rVV10 predicts that ordered MoTiS1.5Te2.5 (space group P3m1, No. 156) has a mean atomic volume of 24.0 Å^3/atom.

HSE12s gives TaVB4 (space group Pmma) a mean atomic volume of 8.4 Å^3/atom.

PBEsol predicts that Ba2BO3Br (space group P321, No. 150) has a mean atomic volume of 24.2 Å^3/atom.

r2SCAN+rVV10 gives CuCo2VZr2 (space group P1, No. 1) a mean atomic volume of 14.4 Å^3/atom.